DFT results

Calculations on ordered MgS0.25Se0.75 (No. 25) with r2SCANh yield a computed smallest direct gap of 3.892 eV.
Calculations on Cu5Au5Sn2 (No. 3) (at 2.5 GPa) with DFT (PBEsol) yield a volume of 15.2 Å³/atom.
Calculations on Os4Rh5 (I4/mmm) with DFT (PBEsol) (remark: without LO-TO splitting) yield a top optical phonon of 237 cm-1.
With DFT-LDA, we obtain for CoCuAl (No. 107) (remark: doubtful: it includes the strain energy of another functional's geometry) an energy of formation of -0.24 eV/atom.
With r2SCAN meta-GGA, we obtain for Co7Pt (No. 225) (+2% biaxial strain in the (001) plane) a net moment of 1.71 μB/atom.
Calculations on triiron boride (No. 121) (+1.5% biaxial strain in the (001) plane) with HISS yield a net moment of 2.01 μB/atom.
With rVV10, we obtain for CdS (P42/mnm) (remark: doubtful: it includes the strain energy of another functional's geometry) an energy of formation of -0.68 eV/atom. Experiment gives CdS (hexagonal, P63mc) a formation enthalpy of -161.9 kJ/mol.
With rVV10, we obtain for PtSe (No. 166) a bulk modulus of 67 GPa.